First-principles data

Sc6MgAl (P4/mmm)
functional: DFT-r2SCAN
Sc 3d electron count per atom (filled states): 1.9
band center ε_3d − EF of occupied Sc states: -0.93 eV
Al 3p electron count per atom (filled states): 2.9
band center ε_3p − EF of occupied Al states: -1.78 eV

CsK2Mn(PO4)2 (C2/m)
functional: r2SCAN+U
P 3p electron count per atom (filled states): 1.1
centre of gravity of the occupied P 3p states with respect to the top of the valence band: -4.73 eV
O 2p electron count per atom (filled states): 5.1
centre of gravity of the occupied O 2p states with respect to the top of the valence band: -2.54 eV

Al2 Pd2 Rh1 (No. 65)
functional: DFT-r2SCAN
Rh 4d electron count per atom (filled states): 8.5
band center ε_4d − EF of occupied Rh states: -3.34 eV
Pd 4d electron count per atom (filled states): 9.4
band center ε_4d − EF of occupied Pd states: -3.33 eV
Al 3p electron count per atom (filled states): 2.1
band center ε_3p − EF of occupied Al states: -4.44 eV

Br6 Ce2 Cs1 (No. 162)
functional: r2SCAN+U
Cs 5p electron count per atom (filled states): 6.0
centre of gravity of the occupied Cs 5p states with respect to the top of the valence band: -10.78 eV
Ce 5d electron count per atom (filled states): 1.1
centre of gravity of the occupied Ce 5d states with respect to the top of the valence band: -5.64 eV
Ce 4f electron count per atom (filled states): 1.5
centre of gravity of the occupied Ce 4f states with respect to the top of the valence band: -0.81 eV